First-principles data

At the rev-vdW-DF2 level, CH2CHCH2 adsorbed on the N/Ti termination of TiN(100) shows a q_Bader(ads) of -0.55 e, a work function change upon adsorption at one adsorbate per 1.07 nm² of 0.36 eV and a highest adsorbate normal-mode frequency (harmonic approximation) of 3088 cm-1.
At the rev-vdW-DF2 level, AlI3 adsorbed on (110)-oriented IrAl with Al/Ir termination after predeposition of 15.6 Ir atoms/nm² (A = 1.02 nm²) (remark: a bond is so stretched that an adsorbate may be little more than its pieces; an adsorbed state may be short-lived; it may split as it lands) shows a q_Bader(ads) of 1.11 e, an adsorption-induced work function change of -0.99 eV and a highest adsorbate normal-mode frequency (harmonic approximation) of 374 cm-1.